According to r2SCAN meta-GGA, a neutral Ti vacancy in Ti2V8GeSi5 (P1) (32-atom cell, from the pure elements) has a defect formation energy of 1.52 eV.